1. elementary step Me-amd_ads + HCOOH_ads → HMe-amd_ads + HCOO_ads on the (111) facet of Rh, HMe-amd: N,N'-dimethylacetamidine, Me-amd: N,N'-dimethylacetamidinate: r2SCAN+rVV10//rev-vdW-DF2 (remark: not checked against measurements; the slab's lower magnetic state isn't used) reaction energy (each species adsorbed separately) -0.71 eV
2. the reaction CH2NH* → CHNH* + H* on Ni(111): RPBE//rev-vdW-DF2 (remark: not checked against measurements) reaction energy (each species adsorbed separately) -0.31 eV
3. the reaction Ti(NH2)Br3* → Ti(NH)Br3* + H* on N/Ti-terminated TiN(100): RPBE//rev-vdW-DF2 (remark: this method puts whole depositions too far uphill) reaction energy (each species adsorbed separately) 0.76 eV
4. amorphous SiO2 surface with an OH density of 4.1 nm⁻², reaction O-H* + Mo(NMe2)4 → O-Mo(NMe2)3* + HNMe2 (Mo(NMe2)4 = tetrakis(dimethylamido)molybdenum) at a full inhibitor layer of acetic acid (bound by AcOH + OH* → C2H3O2* + H2O; 3.4 per nm²), less one molecule per cell,, 1.45 nm² periodic slab model: optB88-vdW//r2SCAN+rVV10 (remark: not checked against measurements; one patch of a glass that a learned potential made; the slab has a lower form) reaction energy (from the separated reactants to the adsorbed products) -1.85 eV, reaction energy (from the separated reactants to the separated products) -0.77 eV
5. bare Mo(110) surface, reaction [C5H14NSi]* + TaCl5 → Cl* + [C5H14NSi]TaCl4* at a full inhibitor layer of (dimethylamino)trimethylsilane (bound by SiMe3(NMe2) → SiC5H14N* + ½ H2; 2.0 per nm²), 1.54 nm² periodic slab model: r2SCAN+rVV10 (remark: not checked against measurements) reaction energy (from the separated reactants to the adsorbed products) -3.07 eV
6. otherwise clean Si(001)-2×1, calculated in a cell of four dimers, reaction Cl* + H* → HCl(g) (recombinative desorption) at neighbouring atoms of two dimers in one row (Si-Cl and Si-H), 1.18 nm² simulation cell: r2SCAN+rVV10 (remark: not checked against measurements) reaction energy (to the separated products) 2.80 eV
7. reaction Ru(EtCp)* → Ru* + (EtCp)* on Ru(0001): optB88-vdW//rev-vdW-DF2 (remark: this method puts whole depositions too far uphill) reaction energy (each species adsorbed separately) 0.14 eV
8. wurtzite CoO(0001) with 5.7 bridging OH per nm² (a model of cobalt's native oxide), reaction MoCl5 → MoCl4* + Cl* at a full inhibitor layer of aniline (bound by aniline + OH* → C6H6N* + H2O; 3.6 per nm²), 1.40 nm² cell: r2SCAN+rVV10 (remark: not checked against measurements; other bonds change too) reaction energy (from the separated reactants to the adsorbed products) -2.87 eV
9. RuAl(110) at a terrace F density of 4.0 per nm², etch step *AlF + *F → AlF2(g) (the Al is an adatom, and takes F from the terrace), in-plane supercell area: 1.00 nm2: rev-vdW-DF2//r2SCAN+rVV10 (remark: not checked against measurements; its electronic state is in doubt; r2SCAN+rVV10's magnetism here may be an artefact) reaction energy (to the adsorbed products, before desorption) -0.41 eV
10. the reaction SiI2(CH3)2* → SiI(CH3)2* + I* on Cu(111): rev-vdW-DF2 (remark: not checked against measurements; an adsorbate has partly split) reaction energy (each species adsorbed separately) -1.29 eV
11. amorphous Hf2Si2O5N2, reaction Si-O + HF → Si-F + H-O of one molecule with one Si-O bond, at one 1.59 Å bond picked as typical, with the attacked Si bonded to 2 O and 2 N, and the leaving O to 1 Si and 1 Hf at an angle of 171° to the bond: r2SCAN+rVV10 (remark: this method missed its lab check on reaction energies; a learned potential made the glass; other bonds change too; the search is unsure in glasses with a metal; the attacked bond doesn't fully break) reaction energy (from the free gas and the empty glass, negative if favourable) -0.49 eV
12. OSG (SiCOH) with a Si-CH2-Si to Si-O-Si ratio of 1:3 (Si32C16O48H32 cell), reaction Si-C + H2 → Si-H + H-C of one molecule with one Si-C bond, at one 1.88 Å Si–C linkage selected for a low-energy saddle point, target Si bonded to 1 O and 3 C, leaving C to 2 H and 2 Si, with Si–C–X angles of 107°, 108° and 117°: r2SCAN+rVV10 (remark: this method missed its lab check on reaction energies; the glass is a bond-switching model) reaction energy (from the free gas and the empty glass, negative if favourable) 0.31 eV
13. Al(N(CH3)2)Cp* → Al(N(CH3)2)* + Cp* on Al/Co-terminated CoAl(110) (* = adsorbed): optB88-vdW//rev-vdW-DF2 (remark: this method puts whole depositions too far uphill) reaction energy (each species adsorbed separately) 0.05 eV
14. AlCl3* → AlCl2* + Cl* on Al/Sc-terminated Al3Sc(111): rev-vdW-DF2 (remark: this method puts whole depositions too far uphill) reaction energy (each species adsorbed separately) -0.23 eV
15. the reaction CCHCHCHCC* → CCCHCHCC* + H* on Al/Ni-terminated NiAl(110): rev-vdW-DF2 (remark: not checked against measurements) reaction energy (each species adsorbed separately) 0.17 eV
16. the reaction CH3CH2C* → CH3CHC* + H* on Ni/Si-terminated NiSi(010) (axes b < a < c): rev-vdW-DF2 (remark: not checked against measurements) reaction energy (each species adsorbed separately) -0.20 eV
17. reaction of adsorbed HI with adsorbed O to give adsorbed OH and adsorbed I on the Si-terminated (112) surface of tetragonal WSi2: r2SCAN+rVV10//rev-vdW-DF2 (remark: not checked against measurements; the surface itself rearranges) reaction energy (each species adsorbed separately) -1.86 eV
18. CH2NH2* → CH2NH* + H* on Co/Si-terminated CoSi(100): optB88-vdW//rev-vdW-DF2 (remark: not checked against measurements) reaction energy (each species adsorbed separately) 0.03 eV
19. H-transfer step from adsorbed CH3NC(CH3)NC to the Ir(111) surface, CH3NC(CH3)NC* → CH2NC(CH3)NC* + H*: optB88-vdW//rev-vdW-DF2 (remark: not checked against measurements) reaction energy (each species adsorbed separately) -0.32 eV
20. the reaction SiH2CH3* → CH3* + SiH2* on Ru/Si-terminated CsCl-type RuSi(110): rev-vdW-DF2 (remark: not checked against measurements) reaction energy (each species adsorbed separately) 0.97 eV
21. La2Si2O7 (amorphous), reaction La-O + H2O → La-OH + H-O of one molecule with one La-O bond, mean value for 3 representative bonds: r2SCAN on r2SCAN+rVV10 geometries (remark: the same calculation in r2SCAN+rVV10 missed its lab check on reaction energies; a learned potential made the glass; the search is unsure in glasses with a metal; many such bonds gave no path; at some sites the attacked bond doesn't fully break) reaction energy (from the free gas and the empty glass, negative if favourable) 0.06 eV
22. surface step CH2CO* + O* → CHCO* + OH* on the (111) face of platinum: RPBE//rev-vdW-DF2 (remark: not checked against measurements) reaction energy (each species adsorbed separately) -0.03 eV
23. a-SiOC (9 at.% C, H-free, Si42C10O64 supercell), reaction Si-O + H2O → Si-OH + H-O of one molecule with one Si-O bond, minimum over the sampled bonds of this type: rev-vdW-DF2 on r2SCAN+rVV10 geometries (remark: the same calculation in r2SCAN+rVV10 missed its lab check on reaction energies; the glass is a bond-switching model) reaction energy (from the free gas and the empty glass, negative if favourable) -1.18 eV
24. amorphous Si3N4, reaction Si-N + H2 → Si-H + H-N of one molecule with one Si-N bond, at one 1.74 Å bond picked as typical, with the attacked Si bonded to 4 N, and the leaving N to 3 Si at angles of 109° and 130° to the bond: PBE0-D3(BJ) on r2SCAN+rVV10 geometries (remark: the same calculation in r2SCAN+rVV10 missed its lab check on reaction energies; a learned potential made the glass; the attacked bond doesn't fully break) reaction energy (from the free gas and the empty glass, negative if favourable) 1.32 eV